We ran r2SCAN+rVV10 on a single Ni adatom on uncoated InP(110) (remark: this method missed its lab check on barriers; the adatom is metastable, as it's lower once it enters or rearranges the surface; it lies within the top layers, so is no ordinary adatom) and found that its hopping barrier along the easiest diffusion direction is 0.563 eV and its adatom migration barrier for hopping in the second most favourable direction is 1.486 eV.
When magnesium substituting for titanium in TiAlN2 in No. 141 (chemically ordered alloy) is calculated with PBEsol on r2SCAN geometries (remark: not checked against measurements), the Mg impurity formation energy, referenced to bulk Mg and bulk Ti is 1.24 eV.
We ran RPBE//rev-vdW-DF2 on ScCl3 on Al/Sc-terminated Al3Sc(111) in the presence of preadsorbed CH3CH(CH2)CH3 (3.4 × 10¹⁴ cm⁻²) (A = 1.16 nm²) (remark: the same calculation in rev-vdW-DF2 missed its lab check on clean surfaces; the layer rearranges into a higher form than its reference, and a lower one may exist) and found that its adsorption energy E_ads (negative = bound) is 0.96 eV and its adsorption energy difference from the bare surface (positive if weaker) is 2.77 eV.
We ran transition-state theory on HSE06-D3(BJ)//r2SCAN+rVV10 with a ωB97M-V cluster correction on the etch step (*Ge)(*GeH)2GeBr + HF(g) → (*Ge)(*GeH)GeBrF + *GeH2 (HF breaking the Ge-Ge chain bond) on Ge(110):H (1 H per top Ge) (in-plane cell area of 1.36 nm²) (remark: r2SCAN+rVV10 missed its lab check on barriers) and found that its log10 of the forward rate per vacant site (s⁻¹) from the gas at a reactant partial pressure of 1 Torr and 25 °C is -37.0, its log10 of the forward rate per vacant site (s⁻¹) from the gas at a reactant partial pressure of 1 Torr and 250 °C is -19.7, its log10 of the forward rate per vacant site (s⁻¹) from the gas at a reactant partial pressure of 1 Torr and 600 °C is -10.4, its base-10 logarithm of the first-order rate constant in s⁻¹ for reaction of the adsorbed reactant at 25 °C is -31.6 and its base-10 logarithm of the first-order rate constant in s⁻¹ for reaction of the adsorbed reactant at 250 °C is -12.8.
When an O atom (neighbours Ga at 1.83 Å (which has 4 O), Zn at 1.94 Å (4 O), Zn at 2.02 Å (4 O); 3.4 Å from the defect) at an O vacancy (charge 0; the missing O was bonded to 1 Ga and 3 Zn; nearest metals Ga at 1.6 Å, Zn at 1.8 Å, Zn at 2.5 Å, Zn at 2.7 Å and Ga at 3.6 Å) in amorphous GaZnO_x (Ga/Zn = 1/1) (1 eV broadening applied, energy calibrant: measured ZnO peak) is calculated with r2SCAN with a full core hole (remark: not checked against measurements; a learned potential made the glass), the O K-edge absorption intensity at the top of peak 1 of 3 (as a cross section) is 0.92 Mb, the O K-edge absorption cross section at the 2nd of 3 peaks is 0.89 Mb and the absolute height of the 3rd of 3 oxygen K-edge absorption peaks is 0.64 Mb.
When the dissociation of adsorbed HCOOH into adsorbed HCOO and H on the Rh(211) surface precovered with 1.7 MeCp ligands per nm² (A = 1.78 nm²) is calculated with rev-vdW-DF2 (remark: not checked against measurements; the layer has a lower arrangement that the search missed), the Δ_rE for separately adsorbed species is -0.99 eV.
When the second transition state in the aqueous cleavage of the Si-O bond of Si(OSiH3)3-OSiH3 (a cluster model of SiO2) by water (helped by NH3) (3 further explicit waters, etchant at 1 mol/L, associative path; at this point: Si-O breaks) is calculated with ωB97M-V/SMD//B3LYP-D4, the Wiberg bond order (WBO) of the silicon–oxygen bond to the leaving group is 0.19, the charge of the central Si in Knizia's intrinsic atomic orbital scheme is 1.88 e and the IAO charge on the leaving O is -1.02 e.
When the band of the skeletal bend at N bonded to two Au and two C (mixed with the rock of CH3 bonded to N; the higher in wavenumber of 2 such; one mode per cell) at the reacting site after the step SiMe3(NMe2) → SiMe3* + NMe2* on clean Au(111) surface (simulation cell of 1.2 nm²) is calculated with rev-vdW-DF2 (remark: not checked against measurements; the real surface's full reconstruction is left out; the product may have lower forms), the infrared intensity I_⊥ (per cell, field perpendicular to the surface plane) is 0.2 km/mol.